Calculated properties

distorted cubic TaN(100) without adsorbates, F atom (bonded to C; one of 6 alike) of intact adsorbed hexafluoroacetylacetone (enol), coverage 0.65 per nm² by r2SCAN+rVV10 (remark: the thin slab distorts; the surface is metastable, as it has a lower form) -> internuclear distance of the fluorine-carbon bond 1.35 angstrom, vertical distance above the highest heavy atom of the adsorbate-free surface 2.7 angstrom